formula & space group & method & bulk/shear modulus ratio & longitudinal acoustic velocity [km/s] & sound velocity v$_T$ (shear mode) [km/s] & v$_m$ [km/s] & Debye temperature T$_D$ [K] & glass limit of κ$_{lat}$ [W/(m·K)] \\
\hline
BaNiC$_2$ & Amm2, #38 & r2SCAN & 1.64 & 5.45 & 3.16 & 3.51 & 417 & 1.0 \\